optB88-vdW//rev-vdW-DF2 gives the reaction Ir(EtCp)(cod)* → Ir(cyclo[CCH2CH2CHCHCH2CH2CH])(EtCp)* + H* on Ir(111) precovered with 5.6 CO per nm² (1.61 nm² cell, cod: 1,5-cyclooctadiene) (remark: the same calculation in rev-vdW-DF2 missed its lab check on clean surfaces' barriers; the barrier may be too high, as the path starts above the reactants' lowest state; any barrier to entering the layer is left out) a transition-state energy referenced to the vapour-phase reactant of -0.47 eV.
optB88-vdW//rev-vdW-DF2 predicts that the surface reaction MoO₂I₂_ads → MoOI₂_ads + O_ads on Mo(321) with 7.2 × 10¹⁴ cm⁻² of preadsorbed CO (slab area 1.11 × 10⁻¹⁴ cm² per cell) (remark: the same calculation in rev-vdW-DF2 missed its lab check on clean surfaces' barriers; the saddle has no imaginary mode on a rigid slab; the surface itself rearranges; the layer rearranges into a higher form than its reference, and a lower one may exist) has a transition-state energy referenced to the vapour-phase reactant of -4.36 eV and a transition-state destabilization relative to the clean surface, both energies referenced to the gas (positive = less stable) of 2.38 eV.
optB88-vdW//rev-vdW-DF2 gives the reaction Ru(Me-amd)2(CO)2* → Ru(Me-amd)2(CO)* + CO* on Ru(10-15) precovered with 1.8 Me-amd per nm² (1.69 nm² cell, Me-amd: N,N'-dimethylacetamidinate) (remark: the same calculation in rev-vdW-DF2 missed its lab check on clean surfaces' barriers; any barrier to entering the layer is left out) a transition-state energy referenced to the vapour-phase reactant of -3.50 eV.
RPBE//rev-vdW-DF2 gives the reaction Rh(acac)(cod)* → Rh(CH3C(O)CHC(CH2)O)(cod)* + H* on Rh(111) precovered with 10.2 Si per nm² (1.57 nm² cell, acac: acetylacetonate, cod: 1,5-cyclooctadiene) a transition-state energy referenced to the vapour-phase reactant of -0.01 eV.